Simulation summary

AgMg<sub>3</sub> (Immm, #71)
functional: r2SCAN
density of states within about 0.4 eV of the Fermi level: 0.278 states/eV per atom

Zr<sub>4</sub>HfCN<sub>4</sub> (R3m, #160), P<sub>N</sub> defect (site 4 of 4), dopant: P, 25%
functional: r2SCAN
density of states within about 0.4 eV of the Fermi level: 0.306 states/eV per atom

HfTa2ZrSi4 (Pmm2)
functional: WC
density of states within about 0.4 eV of the Fermi level: 0.501 states/eV per atom

Al<sub>12</sub>Mn (Im-3, #204)
functional: PBEsol
density of states within about 0.4 eV of the Fermi level: 0.299 states/eV per atom

LiGaVS4 (Imma)
functional: PBEsol
density of states within about 0.4 eV of the Fermi level: 0.459 states/eV per atom
spin polarisation near the Fermi level: 67.56 %
largest spin moment on one atom: 0.946 μB

Ag<sub>4</sub>SrSb<sub>2</sub> (R-3m, #166), Cd<sub>Ag</sub> defect (14-fold site), dopant: Cd, 25%
functional: r2SCAN
density of states within about 0.4 eV of the Fermi level: 0.219 states/eV per atom

MoWN2 (P-6m2), neutral W-on-Mo antisite, 32-atom cell
functional: RPBE
density of states within about 0.4 eV of the Fermi level: 0.525 states/eV per atom

ordered Hf<sub>0.25</sub>Zr<sub>0.5</sub>Ti<sub>0.25</sub>Si (Pm, #6)
functional: LAK
density of states within about 0.4 eV of the Fermi level: 0.304 states/eV per atom

MoSnS<sub>4</sub> (Pmmn, #59)
functional: PBE
density of states within about 0.4 eV of the Fermi level: 0.377 states/eV per atom

Cu2Al3 (Immm), neutral Cu vacancy, 35-atom cell
functional: PBE+D4
density of states within about 0.4 eV of the Fermi level: 0.352 states/eV per atom

B2 ZnY (Pm-3m, #221)
functional: MS2
density of states within about 0.4 eV of the Fermi level: 0.859 states/eV per atom

ordered Hf<sub>0.6</sub>Zr<sub>0.4</sub>N (C2/m, #12), W<sub>Zr</sub> defect, 1-in-6 replacement
functional: r2SCAN
density of states within about 0.4 eV of the Fermi level: 0.295 states/eV per atom

IrO2 (Pa-3), P substituting for O, 6.25% P
functional: PBEsol
density of states within about 0.4 eV of the Fermi level: 0.584 states/eV per atom

ZrTiNbN3 (Imm2), neutral Ti vacancy, 30-atom cell
functional: PW91
density of states within about 0.4 eV of the Fermi level: 0.384 states/eV per atom

AuPt (P4/mmm, #123)
functional: PBE
density of states within about 0.4 eV of the Fermi level: 0.815 states/eV per atom
energy of mixing from Pt and Au in the Fm-3m structure: 76.03 meV/atom

Ti<sub>4</sub>C<sub>3</sub>N (Pm-3m, #221), O<sub>N</sub> defect, 1-in-4 replacement
functional: PBEsol
density of states within about 0.4 eV of the Fermi level: 0.255 states/eV per atom